harmonic transition-state theory on optB88-vdW//rev-vdW-DF2 run on SiCl3I* → SiCl2I* + Cl* step on the Ni-terminated δ-Ni2Si(100) slab (axes b < a < c) (remark: the same calculation in rev-vdW-DF2 missed its lab check on barriers; a bond is so stretched that an adsorbate may be little more than its pieces; the saddle is mainly another motion than the bond's breaking) finished: base-10 logarithm of the per-site reverse rate constant in s⁻¹ at 300 °C and unit coverages = -2.7
harmonic transition-state theory on optB88-vdW//rev-vdW-DF2 run on reaction Al(acac)(CH3)* → Al(acac)* + CH3* on Al/Co-terminated CoAl(110), acac: acetylacetonate (remark: the same calculation in rev-vdW-DF2 missed its lab check on barriers) finished: base-10 logarithm of the per-site reverse rate constant in s⁻¹ at 300 °C and unit coverages = 9.4